Within r²SCAN, Y6SbO12 (R-3, No. 148) is found to have a volume per atom of 13.6 Å³/atom. Within r²SCAN, CoFe4SiB2 (I4/mcm, No. 140) is found to have a volume per atom of 9.7 Å³/atom. Within r²SCAN, ThCeCN (P4/mmm, No. 123) is found to have a volume per atom of 18.0 Å³/atom. Within HSE06, SnLaO (P-3m1, No. 164) is found to have a volume per atom of 23.7 Å³/atom. Within r²SCAN, Pt7Ge (I-42m, No. 121) is found to have a volume per atom of 15.3 Å³/atom. Within PBEsol, ScTaGe (P4/nmm) is found to have a volume per atom of 18.5 Å³/atom. Within r²SCAN, AuRb3Si4 (Pmmn, No. 59) is found to have a volume per atom of 32.0 Å³/atom. Within r²SCAN, Pd4LaCa3 (Amm2, No. 38) is found to have a volume per atom of 23.9 Å³/atom. Ni2FeSbO6 (R3) was studied in r2SCAN+U, where its volume per atom equals 10.5 Å³/atom. Within vdW-DF-cx, Ca18Ga17AlSe18S27 (P3m1) is found to have a volume per atom of 23.9 Å³/atom. GaNi2S3 (Pnma, No. 62) was studied in r²SCAN, where its volume per atom equals 17.7 Å³/atom. ScSbS3 (P21/m) was studied in r2SCAN+rVV10, where its volume per atom equals 23.2 Å³/atom.